DFT results

[r²SCAN] Cd2SeTe (Pmn21), (100) surface, 6.7 Å film: electron affinity (EA) = 3.7 eV
[GGA-PBE] orthorhombic In₂AsSb (Pmn2₁, No. 31), (100) surface, 9.1 Å slab: electron affinity (EA) = 4.0 eV
[r²SCAN] CuBiOTe (P4/nmm), (100) surface, 8.0 Å film: electron affinity (EA) = 3.6 eV
[r²SCAN+rVV10] 2H-WSSe, sheet, number of layers: 3 (remark: doubtful): electron affinity (EA) = 5.3 eV
[GGA-PBEsol] trigonal Al₂AsP (P3m1, No. 156), (11-20) surface, 11.9 Å slab: electron affinity (EA) = 4.0 eV
[PBEsol+D3(BJ)] CdTe, (110) surface, 4.7 Å slab: electron affinity (EA) = 3.3 eV; vs measured: CdTe (zinc blende, F-43m): electron affinity 4.28 eV (300 K)
[r²SCAN] In5PAs4 (I-4m2), (100) surface, 6.4 Å film: electron affinity (EA) = 4.4 eV
[DFT-LDA] rhombohedral MoSeTe (R3m, No. 160), sheet, number of layers: 3 (remark: doubtful): electron affinity (EA) = 5.6 eV